{"compound": "VO2(B)", "space_group": "C2/m", "method": "r2SCAN", "free path beyond which half of the heat is carried at 300 K by the Boltzmann equation in r2SCAN [nm]": 38.3, "share of the heat-carrying phonons' scattering that is by four-phonon collisions at 300 K by the Boltzmann equation in r2SCAN [%]": 8.3}
{"compound": "Cu2FeSnTe4", "space_group": "I-42m", "method": "r2SCAN", "free path beyond which half of the heat is carried at 300 K by the Boltzmann equation in r2SCAN [nm]": 169.9, "share of the heat-carrying phonons' scattering that is by four-phonon collisions at 300 K by the Boltzmann equation in r2SCAN [%]": 18.0}
{"compound": "O3PbSn", "space_group": "R-3, rhombohedral", "method": "r²SCAN+rVV10", "free path beyond which half of the heat is carried at 300 K by the Boltzmann equation in r2SCAN [nm]": 115.1, "mean lattice thermal conductivity with one isotope of each element at 300 K by the Boltzmann equation in r2SCAN [W/(m K)]": 8.70, "share of the heat-carrying phonons' scattering that is by four-phonon collisions at 300 K by the Boltzmann equation in r2SCAN [%]": 6.7}
{"compound": "Cu2ZnGeTe4", "space_group": "I-4", "method": "r²SCAN+rVV10", "free path beyond which half of the heat is carried at 300 K by the Boltzmann equation in r2SCAN [nm]": 151.6, "share of the heat-carrying phonons' scattering that is by four-phonon collisions at 300 K by the Boltzmann equation in r2SCAN [%]": 16.0}
{"compound": "O7W2Y2", "space_group": "R3m, rhombohedral", "method": "r2SCAN", "free path beyond which half of the heat is carried at 300 K by the Boltzmann equation in r2SCAN [nm]": 9.8, "share of the heat-carrying phonons' scattering that is by four-phonon collisions at 300 K by the Boltzmann equation in r2SCAN [%]": 5.6}
{"compound": "Lu2O6Te", "space_group": "P4_2/mnm, tetragonal", "method": "r2SCAN", "free path beyond which half of the heat is carried at 300 K by the Boltzmann equation in r2SCAN [nm]": 76.8, "mean lattice thermal conductivity with one isotope of each element at 300 K by the Boltzmann equation in r2SCAN [W/(m K)]": 14.18, "share of the heat-carrying phonons' scattering that is by four-phonon collisions at 300 K by the Boltzmann equation in r2SCAN [%]": 4.7}
{"compound": "Sc2GeP", "space_group": "Cmcm", "method": "r2SCAN", "free path beyond which half of the heat is carried at 300 K by the Boltzmann equation in r2SCAN [nm]": 27.6, "share of the heat-carrying phonons' scattering that is by four-phonon collisions at 300 K by the Boltzmann equation in r2SCAN [%]": 10.3}
{"compound": "AgTeY2", "space_group": "Cmcm, orthorhombic", "method": "r2SCAN", "free path beyond which half of the heat is carried at 300 K by the Boltzmann equation in r2SCAN [nm]": 9.9, "share of the heat-carrying phonons' scattering that is by four-phonon collisions at 300 K by the Boltzmann equation in r2SCAN [%]": 11.7, "rise in the lattice thermal conductivity in r2SCAN at 300 K with one isotope of each element [%]": 0.83}
{"compound": "double perovskite MnNiO6Sc2", "method": "r2SCAN", "free path beyond which half of the heat is carried at 300 K by the Boltzmann equation in r2SCAN [nm]": 21.9, "share of the heat-carrying phonons' scattering that is by four-phonon collisions at 300 K by the Boltzmann equation in r2SCAN [%]": 16.0}
{"compound": "SiSe", "space_group": "Cmc21", "method": "r²SCAN+rVV10", "free path beyond which half of the heat is carried at 300 K by the Boltzmann equation in r2SCAN [nm]": 26.8, "share of the heat-carrying phonons' scattering that is by four-phonon collisions at 300 K by the Boltzmann equation in r2SCAN [%]": 15.3}
{"compound": "Pd2Te3Tl", "space_group": "P-3m1, trigonal", "method": "r²SCAN+rVV10", "free path beyond which half of the heat is carried at 300 K by the Boltzmann equation in r2SCAN [nm]": 34.5, "share of the heat-carrying phonons' scattering that is by four-phonon collisions at 300 K by the Boltzmann equation in r2SCAN [%]": 11.4}
{"compound": "BiMn2O6", "space_group": "P-31m", "method": "r2SCAN", "free path beyond which half of the heat is carried at 300 K by the Boltzmann equation in r2SCAN [nm]": 36.3, "share of the heat-carrying phonons' scattering that is by four-phonon collisions at 300 K by the Boltzmann equation in r2SCAN [%]": 4.0}